First-principles data

[hybrid DFT (HSE06)] NaRhS2(11-20) surface (P-3m1, no. 164), 7.2 Å thick film: calculated direct band gap = 1.415 eV
[hybrid DFT (HSE06)] Li2TlMnBr6(100) surface (P-1, no. 2), 10.4 Å thick film: highest spin moment of any atom = 4.043 μ_B
[hybrid DFT (HSE06)] Pd3Au12In (P4/mmm, no. 123): electronic DOS in a window of about ±0.4 eV centered on the Fermi energy = 0.228 states/eV per atom
[PBEsol+DMFT] hexagonal Fe3Ge, Ni_Fe, 16.7% Ni substitution: largest screened d-shell local moment in the paramagnetic phase = 1.791 μ_B, maximum instantaneous local moment of a d shell = 2.331 μ_B
[r2SCAN+D3(BJ)] SrO4Cl2 (Ccce, no. 68), 2D sheet, 1 monolayer: hole conductivity effective mass (directional harmonic mean) = 3.360 m_0
[DFT (r2SCAN)] ZrIr2Co (C2/m, no. 12): ν_VRH = 0.270, longitudinal sound velocity vl (polycrystalline) = 5.425 km s⁻¹, transverse elastic wave velocity in the polycrystal = 3.047 km s⁻¹, θD^el = 413.0 K
[DFT (PBEsol)] La2O (P4/mmm), P substituting for O, 1 in 8: electronic DOS in a window of about ±0.4 eV centered on the Fermi energy = 0.884 states/eV per atom
[MACE-MPA-0 (machine-learned potential)] Ir2HgO6 (P-31m), neutral Ir interstitial, 27-atom cell, from the pure elements: formation enthalpy = 0.17 eV